Mo₃WP₆Sb₂ (Cm) | r2SCAN meta-GGA | mean distance from Sb to its 4 nearest neighbours: 2.646 Å
Ir₄Ta₂ScYSbP₃ (Pm) | HSE06 hybrid DFT | mean distance from Sb to its 4 nearest neighbours: 2.723 Å | mean distance from P to its 4 nearest neighbours: 2.591 Å
Al₃Ga₂SbP₄ (Cm) | HSE06 hybrid DFT | mean distance from Sb to its 4 nearest neighbours: 2.596 Å | mean distance from P to its 4 nearest neighbours: 2.383 Å
BiSn₂In₄Co₄Sb (Pm) | r2SCAN meta-GGA | mean distance from Sb to its 4 nearest neighbours: 2.629 Å | mean distance from Bi to its 4 nearest neighbours: 2.722 Å
Zn₂Si₂PSb₃ (C2) | GGA-PBEsol | mean distance from Sb to its 4 nearest neighbours: 2.599 Å